First-principles data

Q: What does LDA on rescaled PBEsol geometries give for the (501) facet of W (tungsten) (#229) (unreconstructed, vicinal to (100)) (remark: not checked against measurements)?
A: The work function is 4.33 eV.
Experiment gives W (Im-3m) a work function of 4.54 eV (filament).

Task: estimate the r2SCAN result for cleavage through a sheet of P on Si sites in the (001) plane of MoSi2 (I4/mmm) (C11b structure, 2.44 P per nm² or 1 per 4 primitive cells of the plane, neutral cell, cut between atomic planes 1.33 Å apart, with Si outermost on both sides, with P on the relaxed surface after cleaving).
Answer: work function (of the face with P) 4.61 eV

Q: What does PBEsol give for the (210) facet of Ir (iridium) (#225) (unreconstructed, vicinal to (110)) (remark: not checked against measurements)?
A: The work function is 5.09 eV.
Experimentally, Ir (fcc, Fm-3m) has a work function of 5 eV (single crystal, (210) face, field emission).